First-principles data

DD-PBE0 on HSE06 geometries predicts that a Li–Ti defect pair (Li_Al–Ti_Al) in aluminum nitride (charge -2, spin 1/2, about Cs symmetry, nucleus: Al with 4 N at 1.85 to 1.90 Å, 3.21 Å from the atom with the most spin, mean of 2 alike) (remark: the isotropic part lacks core polarization) has a ²⁷Al isotropic hyperfine coupling constant of 9.15 MHz and an axial part b of the aluminum-27 hyperfine interaction (A∥ = A_iso + 2b) of 0.87 MHz.
HSE06 hybrid DFT gives a Hf–Si defect pair (Hf_Al–Si_Al) in θ-alumina (charge -1, spin 1/2, on the Al site with 4 O at a mean 1.77 Å and the Al site with 6 O at a mean 1.93 Å, about Cs symmetry, nucleus: Al with 4 O at 1.76 to 1.81 Å, 2.98 Å from the atom with the most spin, mean of 2 alike) (remark: the isotropic part lacks core polarization) a ²⁷Al isotropic hyperfine coupling constant of 65.3 MHz and an axial part b of the aluminum-27 hyperfine interaction (A∥ = A_iso + 2b) of 11.3 MHz.